Simulation summary

With rVV10, we obtain for an atomically thin sheet of SnMoS3Se [C2/m] (number of layers: 1) (remark: doubtful) a workfunction of 5.84 eV.
Calculations on a (11-20)-oriented film of RuCu (about 8 Å thick, with cobalt in place of the outermost ruthenium) with LDA yield a workfunction of 4.46 eV.
With HSE06, we obtain for a (10-11)-oriented film of Mn3Sn2 (≈9-Å-thick layer) (remark: not the ground state; doubtful: the result may owe much to the strain of another method's geometry) a workfunction of 4.46 eV.
Calculations on a (001)-oriented film of PdIn (about 10 Å thick, with tin in place of the outermost indium) with HSE12s yield a workfunction of 4.33 eV.
With optB88-vdW, we obtain for a (10-10)-oriented Mg3Y3Au2Ga surface [P-62m] (t_film = 13.1 Å) a workfunction of 3.49 eV.
Calculations on a (10-10)-oriented AuZn5 surface [P-62m] (t_film = 4.1 Å) with r²SCAN yield a workfunction of 4.11 eV.
Calculations on a (11-20)-oriented PtAu3 surface [P-6m2] (t_film = 8.4 Å) with HSE06 yield a workfunction of 4.92 eV.
With r²SCAN+rVV10, we obtain for a (1 0 0)-oriented Ni8SnAs2 surface [P-1] (t_film = 8.2 Å) a workfunction of 4.79 eV.
Calculations on an atomically thin sheet of NbW2Mo2S10 [Cm] (number of layers: 1) with rVV10 yield a workfunction of 5.93 eV.
With HISS, we obtain for a (1 0 0)-oriented In4PAs2Sb surface [I-42m] (t_film = 15.4 Å) (remark: doubtful) a workfunction of 4.60 eV.
Calculations on the (11-20) surface of hafnium indium carbide (Hf2InC) [R3m] (t_film = 8.2 Å) with HSE06 yield a workfunction of 3.33 eV.
Calculations on a (11-20)-oriented Ti2PtAgAl2 surface [P-6m2] (t_film = 8.8 Å) with optB88-vdW yield a workfunction of 4.74 eV.
Calculations on an atomically thin sheet of HfZrVS6 with GGA-PBEsol yield a workfunction of 5.89 eV.
Calculations on a (1 0 0)-oriented LaRh4Ge2 surface [P42/mnm] (t_film = 11.6 Å) with GGA-PBEsol yield a workfunction of 4.57 eV.
With v2-sregTM, we obtain for a (0 0 1)-oriented V2Ni3 surface [Cmcm] (t_film = 8.2 Å) (remark: doubtful) a workfunction of 4.96 eV.
Calculations on a (001) film of Sc6Ag5Sn (about 7 Å thick ({110} on the underlying cubic axes), with Cu for the outermost Ag) with HSE06 yield a workfunction of 3.51 eV.